Formula & Space group & Case & Functional & Remark & Surface energy [J/m^2] \\
\hline
monoclinic CdAs$_2$ (cadmium diarsenide) & P2$_1$/c, No. 14 & (001) facet, 12.3 Å film & DFT-PBEsol & - & 0.48 \\
tetragonal CaRu$_2$GeAs & I4mm, No. 107 & (100) facet, 4.2 Å film & r2SCAN+rVV10 & doubtful: it includes the strain energy of another functional's geometry & 1.85 \\
orthorhombic ordered Cd$_{0.75}$Hg$_{0.25}$Se & Pmn2$_1$, No. 31 & (010) facet, 14.9 Å film & HISS & doubtful: it includes the strain energy of another functional's geometry & 0.26 \\
rhombohedral ordered Mg$_{0.4}$Cd$_{0.6}$S & R$\bar{3}$m, No. 166 & (11$\bar{2}$0) facet, 3.8 Å film & r2SCAN+D4 & - & 0.72 \\
cubic TiMnRhCo & F$\bar{4}$3m, No. 216 & (110) facet, 4.2 Å film & AM05 & - & 2.38 \\
rhombohedral Au$_3$AgSn$_3$ & R$\bar{3}$, No. 148 & (10$\bar{1}$1) facet, 12.9 Å film & DFT (LDA) & doubtful: it includes the strain energy of another functional's geometry & 0.78 \\
monoclinic In$_5$GaAs$_2$Sb$_4$ & C2, No. 5 & (100) facet, 20.1 Å film & DFT (LDA) & doubtful: it includes the strain energy of another functional's geometry & 0.56 \\
tetragonal Cs$_2$AuBr$_7$ & I4/mmm, No. 139 & (100) facet, 15.9 Å film & hybrid DFT (HSE06) & - & 0.06 \\
tetragonal Au$_2$Sn & I4/mmm, No. 139 & (101) facet, 10.2 Å film & DFT-PBEsol & - & 0.78 \\
CsCl-type MgTb & - & (110) facet, 8.0 Å film & DFT (r2SCAN) & - & 0.75 \\
rhombohedral ZnPbF$_6$ & R$\bar{3}$, No. 148 & (10$\bar{1}$0) facet, 7.6 Å film & PET-MAD-S 1.6 (machine-learned potential) & - & 0.72 \\
hexagonal ScZrSnC & P6$_3$mc, No. 186 & (10$\bar{1}$0) facet, 11.6 Å film & DFT (r2SCAN) & - & 2.06 \\
Ti3TaRu2 & P4/mmm & (110) surface, 8.6 Å film & SOGGA & doubtful: it includes the strain energy of another functional's geometry & 2.68 \\
tetragonal Ta$_4$Co$_5$ & I4/mmm, No. 139 & (100) facet, 16.0 Å film & WC & doubtful: it includes the strain energy of another functional's geometry & 3.54 \\
tetragonal Ba$_2$MgS$_2$I$_2$ & I4/mmm, No. 139 & (100) facet, 9.9 Å film & r2SCAN+rVV10+SOC & doubtful: it includes the strain energy of another functional's geometry & 0.53 \\
Ba2AuN(11-20) surface & R3m, #160 & 7.9 Å thick & BEEF-vdW & doubtful: it includes the strain energy of another functional's geometry & 0.32 \\